Simulation summary

Crystal & Space group & Case & Method & Remark & Result & measured \\
\hline
InGa3P2As2 & R3m, No. 160 & shear strain of +1.12% between the [0001] and [1-100] directions & r²SCAN & - & lowest optical phonon frequency at Γ (imaginary shown as negative) 44.19 cm⁻¹ & - \\
Sc3In3Ga2N8 & P2/m & -1.2% biaxial strain in the (010) plane & r²SCAN & - & calculated electronic band gap 1.81 eV & - \\
Sr2Pt2Sn & Immm, No. 71 & - & PET-OMat-S (machine-learned potential) & - & ΔHf -0.85 eV atom⁻¹ & - \\
SrInF6 & Fm-3m, No. 225 & - & LDA & - & ΔHf -2.76 eV atom⁻¹ & - \\
Cd4Zn3S5Te2 & R3m, No. 160 & under 4.5 GPa & HSE06 & - & calculated electronic band gap 0.43 eV & - \\
LaSi2 & I41/amd & on the lattice of YSi2 & PBEsol & - & lowest optical phonon frequency at Γ (imaginary shown as negative) 126.8 cm⁻¹ & - \\
Mg3Zn4O7 & R3m, No. 160 & +2% (0001) biaxial strain & MACE-MPA-0 (machine-learned potential) & - & average volume per atom 12.7 Å^3/atom & - \\
Sn4PbS2Se3 & Imm2, No. 44 & under 3 GPa & PBEsol & - & average volume per atom 24.4 Å^3/atom & - \\
TiWP & Pmmn, No. 59 & - & vdW-DF-cx & - & mean density of states in a window of roughly ±0.2 eV centred on EF 0.623 states/eV per atom & - \\
RbNaTeCl6 & P312, No. 149 & - & HSE06 & doubtful: it includes the strain energy of another functional's geometry & ΔHf -1.24 eV atom⁻¹ & - \\
Ni2AgAu & P2/m, No. 10 & - & SevenNet-0 (machine-learned potential) & - & G_VRH 34.17 GPa; VRH Young's modulus 95.42 GPa; Poisson's ratio (Hill) 0.396; longitudinal sound velocity vl (polycrystalline) 4.071 km/s; polycrystalline transverse sound velocity 1.688 km/s; θD^el 232.6 K & - \\
ScTiAl4 & F-43m & - & r²SCAN & without LO-TO splitting & maximum zone-center phonon frequency (no LO-TO splitting) 523 cm⁻¹ & - \\
MgCd2HgS4 & I-42m, No. 121 & +1% biaxial strain parallel to (001), zero out-of-plane strain & r²SCAN & - & lowest optical phonon frequency at Γ (imaginary shown as negative) 43.58 cm⁻¹; mean high-frequency relative permittivity 5.517; directionally averaged long-wavelength refractive index 2.349 & - \\
TaPt2Cu & Pmmm, No. 47 & - & HISS+SOC & - & mean density of states in a window of roughly ±0.2 eV centred on EF 0.329 states/eV per atom; mean Fermi velocity ⟨vF⟩ 7.932 10⁵ m/s & - \\
ordered CuS0.8Te0.2 & R3m, No. 160 & - & rMS-RPBEl & doubtful: it includes the strain energy of another functional's geometry & ΔHf -0.02 eV atom⁻¹ & - \\
SrZnPt2Sn & I-4m2 & - & GAM & - & lowest optical phonon frequency at Γ (imaginary shown as negative) 69.41 cm⁻¹ & - \\
ZnHfO3 & R3c, No. 161 & +1.5% uniaxial deformation along [1-100], cell otherwise fixed & HISS & - & calculated smallest valence-to-conduction band gap at the same k-point 6.233 eV & - \\
Rh2NiIn4 & I4/mmm, No. 139 & - & HSE06 & - & calculated electronic band gap 0.00 eV & - \\
Ni2SnSb & P-6m2 & +1.2% biaxial strain in the (0001) plane & LAK & - & average volume per atom 18.2 Å^3/atom & - \\
zincblende cadmium selenide & - & +1.5% (111) biaxial strain & HSE06 & - & calculated smallest valence-to-conduction band gap at the same k-point 1.385 eV & unstrained CdSe (zincblende, F-43m): band gap 1.7 eV (300 K) \\
AgHgInS3 & Cm & - & PET-OMat-S (machine-learned potential) & without LO-TO splitting & maximum zone-center phonon frequency (no LO-TO splitting) 305 cm⁻¹ & - \\
Ca2ThS4 & Cmmm, No. 65 & -4.5% uniaxial deformation along [001], cell otherwise fixed & r2SCAN+D3(BJ)-ATM & without LO-TO splitting & maximum zone-center phonon frequency (no LO-TO splitting) 296 cm⁻¹ & - \\
Zn4GaSn & Pmmm, No. 47 & - & r²SCAN & - & mean density of states in a window of roughly ±0.2 eV centred on EF 0.310 states/eV per atom; direction-averaged Drude plasma frequency 10.47 eV; ⟨ρλ⟩ (orientational average) 6.837 10⁻¹⁶ Ω m² & - \\
PbB2ZrSO5 & P1, No. 1 & - & PBEsol & - & longitudinal sound velocity vl (polycrystalline) 4.517 km/s; polycrystalline transverse sound velocity 2.420 km/s; θD^el 335.1 K & - \\
TaRh5 & Cmmm, No. 65 & - & r²SCAN & - & average volume per atom 14.2 Å^3/atom & - \\
YScInN3 & I4mm, No. 107 & -0.8% (001) biaxial strain & r²SCAN & - & a 3.307 Å; unit cell dimension c 14.17 Å; ρ 6.233 g cm⁻³; average nearest-neighbor distance 2.275 Å; minimum first-shell coordination distance d_min of Sc 2.247 Å; maximum distance from Sc to its first-shell neighbors 2.338 Å & - \\
ordered Al0.5In0.5N & P-4m2, No. 115 & - & r2SCAN+D4 & - & mean high-frequency relative permittivity 5.628; directionally averaged long-wavelength refractive index 2.372 & - \\
VAgAl2 & P4/mmm & - & HISS+SOC & - & calculated electronic band gap 0.00 eV & - \\
sodium iodate & P63, No. 173 & - & r²SCAN & - & ρ 3.957 g cm⁻³; average nearest-neighbor distance 1.912 Å; a 5.800 Å; unit cell dimension c 5.700 Å; mean distance between the sodium site and the 6 closest atoms 2.348 Å & NaIO3 (orthorhombic, Pnma): density 4.277 g/cm³ \\
vacancy-ordered double perovskite cesium zirconium bromide & - & - & r²SCAN & without LO-TO splitting & maximum zone-center phonon frequency (no LO-TO splitting) 223 cm⁻¹ & - \\
Sr2CoZnO2Se2 & P3m1, No. 156 & uniaxial strain ∥ [11-20]: -0.5% & PBEsol & not the ground state & average volume per atom 19.6 Å^3/atom & - \\
RbAlCl6 & P1 & - & vdW-DF3-opt1 & - & average volume per atom 30.1 Å^3/atom & - \\